First-principles data

At the PBE level, the (1 0 0) face of tetragonal LaC2 (I4/mmm) (7.8 Å thick) (remark: doubtful: it includes the strain energy of another functional's geometry) shows an E_surf of 1.15 J m⁻².

According to PBE, the (10-10) face of rhombohedral PdNi (R-3m) (3.9 Å thick) has an E_surf of 1.66 J m⁻².

According to PBEsol, the (1 0 0) face of monoclinic TiTaGe2Si2 (C2) (10.6 Å thick) has an E_surf of 1.93 J m⁻².

According to PBEsol, the (100) surface of TaNbN2 (Imm2) (8.8 Å film) has an E_surf of 3.33 J m⁻².

According to rev-vdW-DF2, the (0001) surface of hexagonal WSi2 (P6422) (8.9 Å film) (remark: doubtful: it includes the strain energy of another functional's geometry) has an E_surf of 2.20 J m⁻².

According to PBE, the (0 0 1) face of B20 MnSi (6.8 Å thick) has an E_surf of 2.05 J m⁻².

According to PBEsol, the (0 1 0) face of orthorhombic InSe (Pnnm) (16.6 Å thick) has an E_surf of 0.58 J m⁻².

At the r²SCAN level, the (100) surface of PdNiGe2 (Pmn21) (5.3 Å film) shows an E_surf of 1.27 J m⁻².

At the WC level, the (11-20) face of rhombohedral MgZr (R-3m) (10.6 Å thick) (remark: doubtful: it includes the strain energy of another functional's geometry) shows an E_surf of 1.44 J m⁻².

At the revPBE level, the (11-20) surface of Hg2PBr (R3m) (6.4 Å film) shows an E_surf of 0.12 J m⁻².

According to PBE, the (11-20) face of trigonal Al3Sb2As (P3m1) (8.6 Å thick) has an E_surf of 0.52 J m⁻².

According to PBE, the (1 0 0) face of tetragonal ordered ZnSe0.8Te0.2 (I-4m2) (6.2 Å thick) has an E_surf of 0.31 J m⁻².